With r2SCAN, we obtain for FeCo6 in I4/mmm a colour parameter L* of 75, a CIE a* of -2, a b* value of -5 and a chroma in the CIE L*a*b* colour space of 5.

With r2SCAN, we obtain for La2Sc2Ge2C in I4/mmm a colour parameter L* of 69, a CIE a* of 2, a b* value of 3 and a chroma in the CIE L*a*b* colour space of 4.

Calculations on Sc3ZnN in Pm-3m with r2SCAN yield a colour parameter L* of 76, a CIE a* of 0.00, a b* value of 1 and a chroma in the CIE L*a*b* colour space of 1.

With r2SCAN, we obtain for Sc3Sn in I4/mmm a colour parameter L* of 77, a CIE a* of -4, a b* value of 6 and a chroma in the CIE L*a*b* colour space of 7.

Calculations on YRh6Ge3Si in P-6m2 with r2SCAN yield a colour parameter L* of 76, a CIE a* of 4, a b* value of -1 and a chroma in the CIE L*a*b* colour space of 4.

With r2SCAN, we obtain for Zr6MoZn5 in Cmmm a colour parameter L* of 79, a CIE a* of -1, a b* value of 2 and a chroma in the CIE L*a*b* colour space of 2.

Calculations on Zr6Rh7Ga16 in Fm-3m with r2SCAN yield a colour parameter L* of 78, a CIE a* of 1, a b* value of 2 and a chroma in the CIE L*a*b* colour space of 2.

Calculations on La2CuZn in Fm-3m with r2SCAN yield a colour parameter L* of 81, a CIE a* of -4, a b* value of 2 and a chroma in the CIE L*a*b* colour space of 5.

Calculations on Sc2Ni2Rh4C in I4/mmm with r2SCAN yield a colour parameter L* of 79, a CIE a* of 1, a b* value of 3 and a chroma in the CIE L*a*b* colour space of 4.

Calculations on TiPdPtCu in F-43m with r2SCAN yield a colour parameter L* of 77, a CIE a* of 2, a b* value of -6 and a chroma in the CIE L*a*b* colour space of 7.

Calculations on TaPt in P4/mmm with r2SCAN yield a colour parameter L* of 81, a CIE a* of 0.00, a b* value of 4 and a chroma in the CIE L*a*b* colour space of 4.

Calculations on Ca5Ge2Si in I4/mcm with r2SCAN yield a colour parameter L* of 76, a CIE a* of -8, a b* value of -3 and a chroma in the CIE L*a*b* colour space of 8.

With r2SCAN, we obtain for MgSn4 in P21/c a colour parameter L* of 86, a CIE a* of -2, a b* value of 2 and a chroma in the CIE L*a*b* colour space of 3.

With r2SCAN+rVV10, we obtain for Cu2PdSiTe4 in I-42m a colour parameter L* of 56, a CIE a* of 9, a b* value of -5 and a chroma in the CIE L*a*b* colour space of 10.

Calculations on ScPtP in P21/m with r2SCAN yield a colour parameter L* of 75, a CIE a* of 0.00, a b* value of 1 and a chroma in the CIE L*a*b* colour space of 1.

With r2SCAN, we obtain for Ca6Au5As in Immm a colour parameter L* of 78, a CIE a* of -3, a b* value of 9 and a chroma in the CIE L*a*b* colour space of 10.